* Ca6ZrO8 [Fm-3m]: r²SCAN electronic part of the relative permittivity (εel) 3.42, min. optical phonon freq. (Γ point) 120 cm^-1, highest phonon frequency at Γ with the non-analytical term correction 608 cm^-1
* CdSnSiS4 [#82]: r²SCAN electronic part of the relative permittivity (εel) 8.13
* Ca2BeGe2O7 [#113]: PBEsol electronic part of the relative permittivity (εel) 3.34, min. optical phonon freq. (Γ point) 68 cm^-1, highest phonon frequency at Γ with the non-analytical term correction 859 cm^-1, 1/ε∞ − 1/ε_0 0.202
* ZrO2 [#137]: r²SCAN electronic part of the relative permittivity (εel) 5.07, min. optical phonon freq. (Γ point) 102 cm^-1, highest phonon frequency at Γ with the non-analytical term correction 745 cm^-1, average polar-mode frequency ⟨ω⟩ 112 cm^-1; vs lab value: electronic permittivity = 4.9 (tetragonal, orientation average)
* Cs3LaCl6 [#225]: r²SCAN electronic part of the relative permittivity (εel) 2.37
* CaAg2(CN)4 [#10]: r²SCAN electronic part of the relative permittivity (εel) 3.07, min. optical phonon freq. (Γ point) 28 cm^-1, highest phonon frequency at Γ with the non-analytical term correction 2237 cm^-1
* KLa4Ti3NbO15 [#147]: r²SCAN electronic part of the relative permittivity (εel) 5.45, min. optical phonon freq. (Γ point) 48 cm^-1, highest phonon frequency at Γ with the non-analytical term correction 833 cm^-1, average polar-mode frequency ⟨ω⟩ 89 cm^-1
* CdSbS3 [#2]: r²SCAN electronic part of the relative permittivity (εel) 9.71